DFT results

| crystal | case | method | remark | result |
|---|---|---|---|---|
| clean Ru(0001) | reaction [C8H20NSi]* + Hf(NMe2)4 → NMe2* + [C8H20NSi]Hf(NMe2)3* (Hf(NMe2)4 = tetrakis(dimethylamido)hafnium) at a full inhibitor layer of butyl(dimethylamino)dimethylsilane (bound by SiMe2(nBu)(NMe2) → SiC8H20N* + ½ H2; 1.9 per nm²), less one molecule per cell,, surface cell area 1.57 nm² | optB88-vdW//r²SCAN+rVV10 | not checked against measurements | reaction energy before product desorption, relative to the separated reactants -0.59 eV |
| bare Cu(111) | reaction Hf(OiPr)4 → C12H27HfO4* + H* (by C-H scission; Hf(OiPr)4 = tetraisopropoxohafnium) at a full inhibitor layer of acetic acid (bound by AcOH → C2H3O2* + ½ H2; 6.7 per nm²), less one molecule per cell,, 1.48 nm² cell, gas at 10 Pa | transition-state theory on rev-vdW-DF2//r²SCAN+rVV10 | not checked against measurements; assumes that the H is carried off; the inhibitors move aside, over an unknown barrier; with estimated vibrations | log10 of the site-normalized net reaction rate in s⁻¹ at 150 °C, with competing channels neglected -5.5; log10 of the site-normalized net reaction rate in s⁻¹ at 250 °C, with competing channels neglected -5.2; log10 of the site-normalized net reaction rate in s⁻¹ at 350 °C, with competing channels neglected -4.9 |
| TiN (100), bare | tricarbonyl(trimethylenemethane)ruthenium adsorbed on a full inhibitor layer of isopropanol (bound by iPrOH → C3H7O* + ½ H2; 5.0 per nm²), 1.78 nm² surface unit cell, gas-phase pressure of 10 Pa | transition-state theory on rev-vdW-DF2//r²SCAN+rVV10 | not checked against measurements; its electronic state is in doubt; with estimated vibrations | log10 of the equilibrium fractional coverage by the intact molecule at 250 °C, ignoring reactions -10.8 |
| hydroxylated α-cristobalite SiO2(101) (4.9 single silanols/nm²) | MoCl5 adsorbed on a full inhibitor layer of (dimethylamino)trimethylsilane (bound by SiMe3(NMe2) + H* → SiC3H9* + C2H7N; 2.5 per nm²), less one molecule per cell,, surface cell area 1.63 nm² | HSE06-D3(BJ)//r²SCAN+rVV10 | not checked against measurements | ΔE_ads for the molecularly adsorbed state (negative = stable) -0.92 eV |
| clean, unfunctionalized surface of amorphous HfO2 | reaction [C6H5N]H* + Hf(NMe2)4 → [C6H5N]Hf(NMe2)3* + HNMe2 (Hf(NMe2)4 = tetrakis(dimethylamido)hafnium) at a full inhibitor layer of aniline (bound by aniline → C6H6N* + H*; 1.7 per nm²), 1.19 nm² surface unit cell, gas-phase pressure of 10 Pa | transition-state theory on r²SCAN+rVV10 | not checked against measurements; one patch of a glass that a learned potential made; with estimated vibrations | Arrhenius parameter Ea for the rate constant from the adsorbed state at 250 °C 2.02 eV; log10(A / s⁻¹) for the reaction from the adsorbed state at 250 °C 13.1; log10[k(250 °C)/s⁻¹] for the adsorbed precursor state reacting -6.4; log10 of the reverse rate constant in s⁻¹ at 250 °C 4.8; log10 of the reactive uptake coefficient at 250 °C -13.0 |
| β-Si3N4(0001) with 6.0 OH and 6.0 NH per nm², carrying the product of Mo(cht)(CO)3 → Mo(cht)(CO)2* + CO | reaction Mo(cht)(CO)2* + H2 → MoH(CO)2(cht·H)*, surface cell area 1.50 nm² | optB88-vdW//r²SCAN+rVV10 | not checked against measurements; the precursor's own reaction is doubtful; the slab has a lower form | reaction energy before product desorption, relative to the separated reactants 1.04 eV |
| bare Mo(110) | reaction C7H15F3NSi* → CH2* + C6H13F3NSi* at a full inhibitor layer of (dimethylamino)dimethyl(3,3,3-trifluoropropyl)silane (bound by SiMe2(C2H4CF3)(NMe2) → SiC7H15NF3* + ½ H2; 2.0 per nm²), 1.54 nm² cell | optB88-vdW//r²SCAN+rVV10 | r2SCAN+rVV10 missed its lab check on layers' densities and losses; the reference surface relaxed to a lower form | activation energy barrier 0.40 eV |
| amorphous Al2O3 with 7.2 OH per nm² | reaction O-H* + MoCl5 → O-MoCl4* + HCl at a full inhibitor layer of FC6H4NH2 (bound by FC6H4NH2 + OH* → C6H5NF* + H2O; 3.6 per nm²), 1.11 nm² cell, gas at 10 Pa | transition-state theory on r²SCAN+rVV10 | not checked against measurements; from a constrained structure, not a true saddle; one patch of a glass that a learned potential made; the adsorbed precursor is ionized, so this holds only at about one per cell; the slab has a lower form; with estimated vibrations | log10 of the site-normalized net reaction rate in s⁻¹ at 250 °C, with competing channels neglected -11.0; log10 of the site-normalized net reaction rate in s⁻¹ at 400 °C, with competing channels neglected -9.1; log10 of the site-normalized net reaction rate in s⁻¹ at 550 °C, with competing channels neglected -7.8 |
| clean W(110) | tetrakis(dimethylamido)hafnium adsorbed on a full inhibitor layer of CF3C2H4SH (bound by CF3C2H4SH → C3H4SF3* + ½ H2; 6.1 per nm²), surface cell area 1.48 nm² | r²SCAN+rVV10 | not checked against measurements | ΔE_ads for the molecularly adsorbed state (negative = stable) -0.60 eV |
| non-crystalline RuO2 skin on Ru(0001) carrying 3.8 OH groups per nm² (native oxide of ruthenium, modelled) | reaction Ru(tmm)(CO)3 → Ru(tmm)(CO)2* + CO (Ru(tmm)(CO)3 = tricarbonyl(trimethylenemethane)ruthenium) at a full inhibitor layer of pyridine (bound by pyridine → pyridine*; 1.9 per nm²), surface cell area 1.57 nm² | rev-vdW-DF2//r²SCAN+rVV10 | not checked against measurements; its electronic state is in doubt; one patch of a glass that a learned potential made; the reference layer relaxed to a lower form | overall energy change of reaction from isolated reactants to isolated products 0.85 eV |
| bare cubic TaN(100), distorted | acetic acid adsorbed, surface cell area 1.54 nm² | rev-vdW-DF2//r²SCAN+rVV10 | not checked against measurements; a structure isn't fully relaxed; its electronic state is in doubt; the ideal slab's distortion is peculiar to this cell | ΔE_ads for the molecularly adsorbed state (negative = stable) -1.46 eV |
| (0001) surface of wurtzite CoO bearing 5.7 bridging OH groups per square nanometre, representing cobalt native oxide | reaction O-H* + Ru(PhEt)(Et-chd) → O-Ru(PhEt)(Et-chd·H)* (Ru(PhEt)(Et-chd) = (1-ethyl-1,4-cyclohexadiene)(ethylbenzene)ruthenium), surface cell area 1.40 nm² | optB88-vdW//r²SCAN+rVV10 | not checked against measurements; this method nearly closes the oxide's gap | reaction energy before product desorption, relative to the separated reactants -0.74 eV |
| amorphous WO3 with 4.1 OH per nm² (a model of tungsten's native oxide), carrying the product of O-H* + Ru(EtCp)(NC4H4) → O-Ru(EtCp)* + pyrrole | H2 adsorbed, 1.46 nm² surface unit cell, gas-phase pressure of 10 Pa | transition-state theory on r²SCAN+rVV10 | not checked against measurements; includes a rearrangement of the surface; one patch of a glass that a learned potential made; the reference surface relaxed to a lower form | log10 of the equilibrium fractional coverage by the intact molecule at 250 °C, ignoring reactions -6.6 |
| Si0.5Ge0.5(100) with Si–Ge dimers each carrying OH on the Si and H on the Ge, the OH alternating sides along the row | reaction Ge-H* + Ru(tmm)(CO)3 → Ge-Ru(CO)3(tmm·H)* (Ru(tmm)(CO)3 = tricarbonyl(trimethylenemethane)ruthenium), surface cell area 1.22 nm² | HSE06-D3(BJ)//r²SCAN+rVV10 with a ωB97M-V cluster correction | not checked against measurements; one random arrangement of the alloy | reaction energy before product desorption, relative to the separated reactants -1.06 eV |